K₂Ag₂ZrS₄ (space group C222) by DFT-PBEsol → ε(0) 13.2